At the GGA-PBEsol level, Y3AgAuIn (space group I4/mmm) shows an enthalpy of formation of -0.60 eV/atom.
According to DFT-LDA, Nb₄N₂SnS (space group No. 187) (same cell size and shape as Nb₄B₂SnS) has a theoretical E_g of 0.00 eV.
At the HSE06 hybrid DFT level, Sc2ZnSiO6 (space group R3) shows a theoretical E_g of 5.76 eV.
At the r2SCAN+rVV10 level, Ni₃O₄ (space group No. 65) (remark: not the ground state; doubtful) shows an enthalpy of formation of -0.89 eV/atom.
At the HSE06 hybrid DFT level, MgCu₄Tl (space group No. 216) shows an average volume per atom of 15.1 A^3/atom.
According to GGA-PBEsol, ZnHg₃Se₄ (space group No. 160) (remark: without LO-TO splitting) has a maximum zone-center phonon frequency (no LO-TO splitting) of 213 cm⁻¹.
At the GGA-PBEsol level, Ba2Sb (space group Fm-3m) shows an average volume per atom of 44.6 A^3/atom.
At the GGA-PBEsol level, AlInNb2O8 (space group Cm) shows an average volume per atom of 13.0 A^3/atom.